DFT results

orthorhombic NaRh₂B₂ (space group Fddd) / r2SCAN / ρ 5.95 g/cm3 / E_hull (compound itself excluded from the hull) 6 meV/atom / cohesive energy 5.21 eV per atom / DOS at EF 0.21 per eV per atom
monoclinic LiCu(BF₄)F₂ (space group C2/m) / r2SCAN / volume 14.0 Å³/atom
monoclinic Na₂AgI₄ (space group Cm) / r2SCAN / ΔHf -0.92 eV per atom
trigonal SrMg₂P₂ (space group P3̄m1) / LAK / ΔHf -1.12 eV per atom